bare Rh(111) following fluorine adsorption, 8.0 × 10¹⁴ cm⁻² F added, reaction F(g) → F(surface), 0.75 nm² cell by r2SCAN+rVV10 (remark: this method missed its lab check; r2SCAN+rVV10's magnetism here may be an artefact) => mean reaction energy (from zero up to this coverage) -3.58 eV
clean rutile GeO2(110) surface after O → 2 F exchange at 0.9 O sites per nm², reaction O(surface) + 2 HF(g) → 2 F(surface) + H2O(g), 1.07 nm² cell by rev-vdW-DF2//r2SCAN+rVV10 (remark: not checked against measurements; sensitive to the slab's thickness) => mean reaction energy (from zero up to this coverage) -1.34 eV
GaAs(110) + 8.9 Br/nm² (adsorbed on the bare surface), reaction 1/2 Br2(g) → Br(surface), 1.35 nm² cell by HSE06//r2SCAN+rVV10 (remark: r2SCAN+rVV10 missed its lab check on metals; a rebuilt layer, which a real surface needn't reach) => mean reaction energy (from zero up to this coverage) -1.30 eV, mean reaction energy (from 5.9 per nm² up to this coverage) -0.97 eV
hydroxylated m-ZrO2(001) (7.5 bridging OH nm⁻²) after exchange of 0.9 OH nm⁻² for Br, reaction OH(surface) + HBr(g) → Br(surface) + H2O(g), 1.07 nm² cell by r2SCAN+rVV10 (remark: not checked against measurements) => mean reaction energy (from zero up to this coverage) 0.02 eV
diamond(111), with one H on each top C atom, after replacing 1.1 H per nm² by F, reaction H(surface) + HF(g) → F(surface) + H2(g), 0.88 nm² cell by RPBE//r2SCAN+rVV10 (remark: r2SCAN+rVV10 missed its lab check on metals) => mean reaction energy (from zero up to this coverage) 0.84 eV
restructured a-SiO2 terminated by free OH after adsorption of 4.1 HCl molecules per nm², reaction HCl(g) → HCl(surface, split or whole), 1.45 nm² cell by RPBE//r2SCAN+rVV10 (remark: not checked against measurements; a rebuilt layer, which a real surface needn't reach; its edge-sharing tetrahedra may be unusually reactive; one patch of a glass that a learned potential made) => mean reaction energy (from zero up to this coverage) -0.61 eV, mean reaction energy (from 2.8 per nm² up to this coverage) -0.06 eV
initially clean amorphous InGaZnO4 with 7.7 O atoms per nm² replaced by S, reaction O(surface) + 1/2 S2(g) → S(surface) + 1/2 O2(g), 1.16 nm² cell by RPBE//r2SCAN+rVV10 (remark: not checked against measurements; a rebuilt layer, which a real surface needn't reach; one patch of a glass that a learned potential made; the slab may be too thin) => mean reaction energy (from zero up to this coverage) 0.64 eV
bare Ru(10-10) following nitrogen adsorption, 17.4 × 10¹⁴ cm⁻² N added, reaction NH3(g) → N(surface) + 3/2 H2(g), 0.92 nm² cell by r2SCAN+rVV10 (remark: this method missed its lab check; a rebuilt layer, which a real surface needn't reach; r2SCAN+rVV10's magnetism here may be an artefact) => mean reaction energy (from zero up to this coverage) 0.81 eV